Simulation summary

- 4H-SiC (P63mc), interstitial Ru, 4H polytype, charge -1, spin 1/2, about C1 symmetry, nucleus: Ru with 4 C at 2.00 to 2.17 Å and 6 Si at 2.16 to 2.48 Å, part of the defect and with the most spin: DD-PBE0 on HSE06 geometries (remark: transition-metal guests' couplings missed their lab check; the orbital term is left out, and may be large) isotropic ¹⁰¹Ru hyperfine coupling a 34.7 MHz, axial ¹⁰¹Ru hyperfine coupling b (A∥ = a + 2b) -15.9 MHz